Calculated properties

Within HSE06 with independent particles, at long wavelengths, AlBiO<sub>3</sub> (Cm, monoclinic) (wavelength: 532) is found to have a static refractive index (HSE06, independent-particle approximation) of 2.20 and a zero-frequency IPA birefringence from the HSE06 band structure of 0.147.